Simulation summary

Q: What does HSEsol give for HfSn2S5Se (P3m1)?
A: The calculated widest gap in the density of states around EF is 1.278 eV and the calculated gap between the highest occupied and lowest unoccupied levels is 1.278 eV.

Q: What does DFT (PBE) give for the (010) ordered Ba0.5Sr0.5 surface (Cmmm) (10.1 Å film)?
A: The WF is 2.54 eV.

Task: estimate the DFT (r2SCAN) result for Ta8B3C (P422) (remark: doubtful: the cell and its end members may not have kept one structure).
Answer: mixing enthalpy with respect to I4/mcm Ta2B and I4/mcm Ta2C -5.918 meV per atom

Task: estimate the DFT (LDA) result for a (001) thin film of PdAg2 (about 9 Å thick ({110} on the underlying cubic axes)).
Answer: calculated energy band gap 0.00 eV

Q: What does DFT (PBEsol) give for the (111) face-centered cubic Ru surface (10.9 Å film)?
A: The mean density of states in a window of roughly ±0.2 eV centred on EF is 1.232 states/eV per atom.

Task: estimate the HSE06@PBE result for the (11-20) ordered ZnS0.5Se0.5 surface (R3m) (7.8 Å film).
Answer: calculated energy band gap 3.25 eV

Task: estimate the rev-vdW-DF2 result for an isolated sheet of ordered HfS0.5Se0.5Te (Pm) (2 layers) (remark: doubtful).
Answer: WF 4.92 eV

Q: What does DFT (LDA) give for RbLaF4 (R-3m)?
A: The heat of formation is -3.90 eV per atom.

Task: estimate the DFT (PBEsol) result for the point defect V_N[0] (next to 1 In and 5 Sc) in ordered Sc0.5In0.5N (P4/nmm) (32-atom cell) (remark: doubtful).
Answer: M_tot per cell 0.339 μ_B and maximum spin magnetic moment on a single atom 0.055 μ_B

Task: estimate the rigid-ion Morse (force field) result for TiSiO4 (Pmc21) (remark: without LO-TO splitting).
Answer: highest-frequency Γ mode without LO–TO splitting 1064 cm⁻¹

Q: What does HSE06@PBE give for a (0001) thin film of Ge3N4 (about 8 Å thick, with P for the outermost N)?
A: The calculated energy band gap is 2.09 eV.

Q: What does DFT (PBE) give for the (110) Ti2ZnSi surface (Pmmm) (6.7 Å film)?
A: The mean density of states in a window of roughly ±0.2 eV centred on EF is 1.174 states/eV per atom.